First-principles data

FeB (space group P-6m2) (+1.5% uniaxial strain along [1-100]) was studied in DFT-r2SCAN, where its mean transverse strain equals -0.357 %.
tetragonal LuCu<sub>2</sub>O<sub>4</sub> (space group I4<sub>1</sub>/a, tetragonal) (+2% strain applied along the [001] axis) was studied in DFT-r2SCAN, where its mean transverse strain equals -0.611 %.
Within DFT-HSE06, orthorhombic NaHCl<sub>2</sub> (space group Pnnm, orthorhombic) (+1.5% strain applied along the [010] axis) is found to have a mean transverse strain of -0.465 %.
trigonal GeSi<sub>5</sub> (space group P-3m1, trigonal) (+1% strain applied along the [0001] axis) was studied in DFT-r2SCAN, where its mean transverse strain equals -0.152 %.
Within r2SCAN+D3(BJ), tetragonal Bi<sub>4</sub>Ge<sub>3</sub>O<sub>12</sub> (space group I4/mmm, tetragonal) (+4.5% strain applied along the [110] axis) is found to have a mean transverse strain of -1.456 %.
AlSiO3 (space group P-31m) (+2% uniaxial strain along [1-100]) was studied in DFT-HSE06, where its mean transverse strain equals -0.460 %.
Within DFT-PBEsol, tetragonal CrPt<sub>4</sub>Ni<sub>3</sub> (space group I4/mmm, tetragonal) (-1.2% strain applied along the [001] axis) is found to have a mean transverse strain of 0.412 %.
Within DFT-HSE06, NaLaIn2I6 (space group R3, #146) (-4.5% [0001] uniaxial strain) is found to have a mean transverse strain of 1.351 %.
CSi7 (space group P-4m2) (-1.5% uniaxial strain along [110]) was studied in DFT-r2SCAN, where its mean transverse strain equals 0.403 %.
Ga3AlN4 (space group P3m1) (+0.8% uniaxial strain along [0001]) was studied in DFT-r2SCAN, where its mean transverse strain equals -0.148 %.
Within DFT-PBEsol, hexagonal Mn<sub>2</sub>Ge (space group P6<sub>3</sub>/mmc, hexagonal) (-2% strain applied along the [0001] axis) is found to have a mean transverse strain of 0.176 %.
tetragonal CuFeBi (space group P4/nmm, tetragonal) (+1.6% strain applied along the [001] axis) was studied in DFT-PBEsol, where its mean transverse strain equals -0.417 %.
Within HSE06+D3, delta-GaSe (space group P6<sub>3</sub>mc, hexagonal) (+2.4% strain applied along the [1-100] axis) is found to have a mean transverse strain of -0.557 %.
Within DFT-r2SCAN, rhombohedral Ta<sub>2</sub>W<sub>4</sub>Mo (space group R-3m, rhombohedral) (+2.4% strain applied along the [0001] axis) is found to have a mean transverse strain of -0.772 %.
Within DFT-r2SCAN, hexagonal YSi<sub>2</sub> (-1% strain applied along the [0001] axis) is found to have a mean transverse strain of 0.211 %.
Within HSE06+D3, Sb2Se2Te (space group R-3m) (-2% uniaxial strain along [11-20]) is found to have a mean transverse strain of 0.678 %.